PBE0-D3(BJ)/SMD//B3LYP-D4 with 12 explicit outer waters gives the aqueous equilibrium [Ga(C5H7O2)(H2O)4]²⁺ ⇌ [Ga(C5H7O2)(OH)(H2O)3]⁺ + H⁺ (ligand, in any protonation state: acetylacetonate) (remark: the same calculation in ωB97M-V/SMD missed its lab check; the method's mean absolute error on like measurements is 2.2 log units) a pKa at 25 °C of 4.0.